Task: estimate the HSE06 result for the trigonal RbMoTeO6 (11-20) surface [P312] (10.7 Å thick).
Answer: ionisation energy 8.18 eV